First-principles data

When Co4PtPd2Ni3 (P4mm) is calculated with GGA-PBEsol, the density of states N(E) averaged over approximately E_F ± 0.2 eV is 1.312 states/eV per atom, the spin polarization near E_F is -70.23 % and the maximum local spin moment is 1.865 μB. We ran WC on Ag1 In3 Ni1 Rh1 (Amm2, #38) and found that its density of states N(E) averaged over approximately E_F ± 0.2 eV is 0.448 states/eV per atom.